According to rev-vdW-DF2//r2SCAN+rVV10, the reaction Br(g) → Br(surface) on initially bare Cu(110), after adsorbing 11.2 Br per nm² (0.72 nm² cell) (remark: r2SCAN+rVV10 missed its lab check; a rebuilt layer, which a real surface needn't reach) has a ΔEr averaged over coverage from 0 to this value of -2.73 eV.